Computed values

1. ScMoN3 (space group Ama2), +1.5% biaxial strain in the (100) plane: MACE-MPA-0 (machine-learned potential) (remark: without LO-TO splitting) top zone-centre optical mode 791 cm^-1
2. B₄PAsSb₂ (space group Pmm2), at 2 gigapascals: hybrid DFT (HSE06) largest P–ligand distance in the first coordination shell 2.039 Å, ΔV/V_0 -1.481 %